Simulation summary

GeH$_4$ adsorbed on a freestanding graphene sheet, intact molecule, surface coverage 0.77 nm^-2 by r2SCAN+rVV10 -> closest nonbonded contact between adsorbate Ge and surface C 3.48 Å, largest Ge-H bond length change upon adsorption 0.003 Å